crystal, system, theory, net unpaired spin inside the atomic Voronoi polyhedron [electrons]
diamond cubic elemental silicon, "substitutional tungsten (W_{Si}), charge 0, spin 1, about Td symmetry, nucleus: Si with 3 Si at 2.36 Å and 1 W at 2.45 Å, 2.45 Å from the atom with the most spin, mean of 4 alike", PBEsol on HSE06 geometries, 0.043